Crystal, Case, Theory, Remark, Result
"Pt_Si in ZrSi2(021) (Si termination, depth 5.6 Å)", axes c < a < b, RPBE on rescaled rev-vdW-DF2 geometries, the same calculation in rev-vdW-DF2 missed its lab check on pure metals, Pt_Si defect formation energy with chemical potentials from solid Pt and solid Si 0.30 eV
Mn in place of one W atom in the top plane of the W(110) surface, -, rev-vdW-DF2, this method missed its lab check on pure metals, formation energy of substitutional Mn with respect to an isolated Mn atom and elemental solid W -3.85 eV; segregation energy relative to the equivalent site 4.4 Å below the surface (negative if this site is favored) -0.55 eV
NiSi(010) slab with one Cu atom substituted at the Ni site 0.1 Å below its Ni/Si-terminated surface, axes b < a < c, rev-vdW-DF2, this method missed its lab check on pure metals, incorporation energy of Cu in place of Ni with respect to crystalline Cu and ferromagnetic crystalline Ni 0.58 eV; segregation energy relative to the equivalent site 5.0 Å below the surface (negative if this site is favored) -0.70 eV
Ag in place of one Co atom 3.8 Å below the Si-terminated CoSi2(111) surface, -, rev-vdW-DF2, this method missed its lab check on pure metals; the thin clean slab is slightly more stable with its upper planes slid, incorporation energy of Ag in place of Co with respect to crystalline Ag and ferromagnetic crystalline Co 2.84 eV
N in place of one Al atom 4.2 Å below the Al/Ru-terminated RuAl(110) surface, N relaxes off the site, r²SCAN+rVV10 on rescaled rev-vdW-DF2 geometries, the same calculation in rev-vdW-DF2 missed its lab check on pure metals; the slab may have a lower magnetic state, "energy change on replacing one aluminum atom with nitrogen drawn from gaseous NH3 less 3/2 H2, the removed atom going to solid aluminum 4.84 eV"
Ta-site Pd in amorphous Ta2N, mean over sites, DFT-r2SCAN, not checked against measurements; a learned potential made the glass, E_sub with μ_Pd and μ_Ta set to the bulk elements 1.23 eV
"Zn_Si in NiSi2(111) (Si-terminated, top-plane site)", -, RPBE on rescaled rev-vdW-DF2 geometries, the same calculation in rev-vdW-DF2 missed its lab check on pure metals, Zn_Si defect formation energy with chemical potentials from solid Zn and solid Si -0.05 eV; segregation energy relative to the equivalent site 4.6 Å below the surface (negative if this site is favored) 0.20 eV
"Cl_Si in TaSi2(10-12) (Si termination, depth 1.9 Å)", Cl relaxes off the site, rev-vdW-DF2, "this method missed its lab check on pure metals; a host atom moved far off its site; metastable, as a structure with a displaced host atom lies lower", "substitutional formation energy E_f (μ_Cl from gaseous HCl minus 1/2 H2, μ_Si from bulk solid Si) 1.73 eV; segregation energy relative to the equivalent site 4.2 Å below the surface (negative if this site is favored) -1.39 eV"
Cu in place of one Pt atom 1.0 Å below the Si-terminated PtSi(011) surface, axes b < a < c, r²SCAN+rVV10 on rescaled rev-vdW-DF2 geometries, the same calculation in rev-vdW-DF2 missed its lab check on pure metals, Cu_Pt defect formation energy with chemical potentials from solid Cu and solid Pt 1.60 eV; segregation energy relative to the equivalent site 4.0 Å below the surface (negative if this site is favored) 0.04 eV
Si-terminated tetragonal WSi2(112) surface with one Si atom at 0.5 Å depth replaced by S, S relaxes off the site, rev-vdW-DF2, "this method missed its lab check on pure metals; metastable, as a structure with a displaced host atom lies lower", "E_sub (S from H2S(g) − H2(g), Si to Si(s)) -0.75 eV; segregation energy relative to the equivalent site 4.4 Å below the surface (negative if this site is favored) -1.62 eV"
Ru substituting for one Al atom in the top layer of Al/Ni-terminated NiAl(110), -, rev-vdW-DF2, this method missed its lab check on pure metals, Ru_Al defect formation energy with chemical potentials from solid Ru and solid Al 2.36 eV; segregation energy relative to the equivalent site 4.2 Å below the surface (negative if this site is favored) 0.31 eV
substitutional Mg at the Nb site 0.7 Å below the Si-terminated NbSi2(10-12) surface, -, rev-vdW-DF2, this method missed its lab check on pure metals, Mg_Nb defect formation energy with chemical potentials from solid Mg and solid Nb 0.90 eV; segregation energy relative to the equivalent site 4.1 Å below the surface (negative if this site is favored) -1.93 eV
"Cl_Si in CoSi(100) (Co/Si-terminated, site depth 4.4 Å)", -, r²SCAN+rVV10 on rescaled rev-vdW-DF2 geometries, "the same calculation in rev-vdW-DF2 missed its lab check on pure metals; the slab may have a lower magnetic state; the clean slab may be magnetic; run without spin, though it may be magnetic", "substitutional formation energy E_f (μ_Cl from gaseous HCl minus 1/2 H2, μ_Si from bulk solid Si) 5.48 eV"
Mo in place of one Al atom 2.3 Å below the Al-terminated θ-CuAl2(001) surface, -, r²SCAN+rVV10 on rescaled rev-vdW-DF2 geometries, the same calculation in rev-vdW-DF2 missed its lab check on pure metals, Mo_Al defect formation energy with chemical potentials from solid Mo and solid Al 0.84 eV; segregation energy relative to the equivalent site 4.7 Å below the surface (negative if this site is favored) 0.20 eV
B_Al defect 2.7 Å beneath the Al-terminated (110) surface of γ-TiAl, indices of the four-atom cell, BEEF-vdW on rescaled rev-vdW-DF2 geometries, the same calculation in rev-vdW-DF2 missed its lab check on pure metals, "energy change on replacing one aluminum atom with boron drawn from gaseous BH3 less 3/2 H2, the removed atom going to solid aluminum 0.86 eV; segregation energy relative to the equivalent site 5.5 Å below the surface (negative if this site is favored) 0.08 eV"
"I_Si in IrSi(011) (Si termination, depth 4.5 Å)", axes b < a < c, rev-vdW-DF2, "this method missed its lab check on pure metals; a whole plane shifted sideways, so it may depend on the slab's size", "substitutional formation energy E_f (μ_I from gaseous HI minus 1/2 H2, μ_Si from bulk solid Si) 3.25 eV"